r2SCAN+rVV10 run on a single N adatom on bare MgO(100) finished: distance to the nearest Mg atom (at the easiest hop's saddle) = 2.80 Å, height above the clean surface's outermost atom (at the easiest hop's saddle) = 2.37 Å, Bader charge (at the easiest hop's saddle) = -0.12 e, magnitude of its Hirshfeld spin moment (at the easiest hop's saddle) = 2.75 μB
r2SCAN+rVV10 run on isolated In adatom on Mg(0001) finished: distance to the nearest Mg atom (at its lowest site) = 3.09 Å, height above the clean surface's outermost atom (at its lowest site) = 2.38 Å, magnitude of its Hirshfeld spin moment (at its lowest site) = 0.00 μB